We ran DD-PBE0 on HSE06 geometries on a complex of an O monovacancy and an Y atom occupying a Zr lattice site (V<sub>O</sub>–Y<sub>Zr</sub>) in monoclinic zirconium dioxide [P2<sub>1</sub>/c] (charge 0, spin 1/2, on the O site with 3 Zr at a mean 2.09 Å, about C1 symmetry, nucleus: Zr with 6 O at 2.04 to 2.26 Å, with the most spin) (remark: hardly checked against measurements for such a metal; the orbital term is left out, and may be large; the isotropic part lacks core polarization) and found that its axial ⁹¹Zr hyperfine coupling b (A∥ = a + 2b) is -15.2 MHz.
When a complex of a Sc atom occupying a Hf lattice site and a La atom occupying a Hf lattice site (Sc<sub>Hf</sub>–La<sub>Hf</sub>) in ordered Hf<sub>0.5</sub>Zr<sub>0.5</sub>O<sub>2</sub> [Pc] (polar orthorhombic phase, Hf and Zr in alternate (001) planes, charge -1, spin 1/2, about C1 symmetry, nucleus: Zr with 7 O at 2.02 to 2.29 Å, 2.09 Å from the atom with the most spin) is calculated with r2SCAN on HSE06 geometries (remark: this charge is never the stable one; the isotropic part lacks core polarization; in a test radical the isotropic part was over 25% off the all-electron value), the axial ⁹¹Zr hyperfine coupling b (A∥ = a + 2b) is 0.62 MHz.